dried non-crystalline SiO₂ with strained, surface-exposed Si and free OH at an areal density of 1.4 nm⁻², C atom (in C4H10Ga; bonded to 3 H and C; one of 2 alike) of reacted GaEt3 (split into C4H10Ga (on O) and C2H5 (on Si)), coverage 0.69 × 10¹⁴ cm⁻²
functional: r2SCAN ΔSCF on r2SCAN+rVV10 geometries
remark: its lab check passed, but had no case like this; one small patch, and a learned potential made the glass; the surface is metastable, as it has a lower form; other products may be lower
E_B(C 1s) (adsorbate-free surface E_vac = 0, calibrated to one experimental line): 290.25 eV